RPBE + Boltzmann transport gives η2-CuAl (remark: the same calculation in r2SCAN missed its lab check) an electron mean free path at 295 K, as ρλ over the phonon-limited resistivity, xx, along a of 22.3 nm, an electron MFP at 295 K from the ρλ product and phonon-limited resistivity (ρλ/ρ), yy, along b of 24.2 nm, a zz electron mean free path at 295 K, as ρλ over the phonon-limited resistivity of 22.0 nm, a current-weighted mean free path λ$_{xx}$ at 295 K (along a) of 24.1 nm, a λ$_{yy}$, current-weighted, at 295 K, along b of 25.0 nm and a λ$_{zz}$, current-weighted, at 295 K of 23.8 nm.
detailed balance with unit sticking on r2SCAN+rVV10//rev-vdW-DF2 gives Ir(EtCp)(cod) adsorbed on Al/Ir-terminated IrAl(110) (cod: 1,5-cyclooctadiene) (remark: the same calculation in rev-vdW-DF2 missed its lab check on binding energies) a log10(k$_{des}$/s⁻¹) at 200 °C of 6.0, a log10(k$_{des}$/s⁻¹) at 300 °C of 8.0 and a log10(k$_{des}$/s⁻¹) at 400 °C of 9.5.
DFT (r2SCAN) predicts that an O atom (bonded to 1 In, 1 Ga and 1 Zn at 1.87 to 2.14 Å) in a-In–Ga–Zn–O with cation ratio In:Ga:Zn = 1:4:1 (quenched structure 1, no defects) (remark: such values missed their lab check; a learned potential made the glass) has a C_Q(¹⁷O) of 5.01 MHz and an asymmetry η$_{Q}$ of the quadrupole coupling tensor of 0.58.
DFT (r2SCAN) predicts that interstitial Ag in β-Si3N4 (P63/m) (net spin 1 μB at charge 0 and 0 μB at charge -1) (remark: this method missed its lab check) has a transition level ε(0/-) measured from the VBM of 3.97 eV and a transition level ε(0/-) measured down from the CBM of 1.02 eV.
ωB97M-V//ωB97X-D3(BJ) predicts that gaseous SiMe2(OSiMe3)2 (name: octamethyltrisiloxane) has a VIE of 9.82 eV and an IE_ad of 8.93 eV.
r2SCAN + Boltzmann transport with a constant relaxation time predicts that orthorhombic BaZn$_{5}$ (Cmcm, No. 63) (structure relaxed with r2SCAN, axes chosen so that a > b > c) (remark: this method missed its lab check on Hall coefficients for a constant mean free path) has an ordinary low-field Hall coefficient R$_{H}$ for B ∥ a at 295 K (negative for electrons) of 5.96 ×10⁻¹⁰ m³/C, a low-field ordinary Hall constant at 295 K for a field applied along the b direction (positive if hole-like) of 2.11 ×10⁻¹⁰ m³/C, a weak-field ordinary Hall constant at 295 K for a c-axis field (positive if hole-like) of -1.89 ×10⁻¹⁰ m³/C and a low-field ordinary Hall constant at 295 K, averaged over field directions (positive if hole-like) of 2.06 ×10⁻¹⁰ m³/C.
ωB97M-V//r2SCAN+rVV10 predicts that the reaction SiH2(g) + Cl* → SiH2Cl* (insertion in a surface bond) at a surface Ge atom next to Si on Cl-covered Si(001)-2×1 (2.36 nm² surface cell) (remark: not checked against measurements; a structure isn't fully relaxed) has a pre-reaction adsorption energy, negative when bound of -1.66 eV and a ΔE$_{rxn}$ from the separated reactants to the product of -3.05 eV.
DFT (r2SCAN) gives polar orthorhombic (Pca21) ZrO2 with La on 6.25% of the cation sites, Y on 6.25% of the cation sites and compensating vacancies on 3.12% of the O sites (stress-free, one quasi-random Zr28La2Y2O62 cell, single domain, axis 1 the long one and 3 along the polarization as counted from fluorite) (remark: not checked against measurements; the polar phase is strongly distorted) an elastic modulus C44 of 57 GPa, an elastic modulus C55 of 54 GPa and an elastic modulus C66 of 74 GPa.